Calculated properties

With PBEsol on HSE06 geometries, we obtain for Ta on Hf's site next to a vacancy of O in HfZrO4 (Pc) (polar orthorhombic phase, Hf and Zr in alternate (001) planes, charge -2, spin 1/2, on the O site with 1 Hf and 2 Zr at a mean 2.11 Å, about C1 symmetry, nucleus: Zr with 6 O at 2.03 to 2.31 Å, 3.06 Å from the atom with the most spin) a local spin population from Voronoi analysis of 0.083 electrons.
With DD-PBE0 on HSE06 geometries, we obtain for a P<sub>Si</sub>-Be<sub>Si</sub> pair in 4H-SiC (4H polytype, charge 0, spin 1/2, on the hexagonal site of Si and the quasi-cubic site of Si, about C1 symmetry, nucleus: Si with 4 C at 1.86 to 1.90 Å, 1.86 Å from the atom with the most spin, the 2nd highest in isotropic coupling's size of 3 such) a local spin population from Voronoi analysis of 0.007 electrons.
With HSE06, we obtain for a Nb<sub>Hf</sub>-Mg<sub>Hf</sub> pair in monoclinic HfO<sub>2</sub> (P2<sub>1</sub>/c) (charge 0, spin 1/2, about C1 symmetry, nucleus: Hf with 7 O at 2.06 to 2.23 Å, 2.23 Å from the atom with the most spin) (remark: this charge is never the stable one) a local spin population from Voronoi analysis of -0.012 electrons, a site-projected net spin of p character (PAW sphere) of -0.001 electrons and an integrated d spin density inside the atomic PAW sphere of -0.012 electrons.
With r²SCAN on HSE06 geometries, we obtain for a Si<sub>N</sub>-O<sub>N</sub> pair in β-Si<sub>3</sub>N<sub>4</sub> (charge -1, spin 1/2, on the N site with 3 Si at a mean 1.74 Å and the N site with 3 Si at a mean 1.74 Å, about C1 symmetry, nucleus: Si with 3 N at 1.75 to 1.78 Å, with the most spin) a local spin population from Voronoi analysis of 0.419 electrons.